Computed values

We ran HSE06 on r2SCAN geometries on an O atom (bonded to 1 In, 1 Ga and 1 Zn; 2.68 Å from the defect) at an O vacancy (charge +2; the missing O was bonded to 1 In and 2 Ga; nearest metals In at 2.0 Å, Ga at 2.7 Å, Ga at 3.0 Å, Ga at 3.2 Å and Ga at 3.7 Å) in InGaZnO₄ in a low-density amorphous state at 4.75 g/cm³ (remark: such values missed their lab check; a learned potential made the glass; includes a lasting rearrangement of the glass) and found that its ¹⁷O C_Q is 3.89 MHz.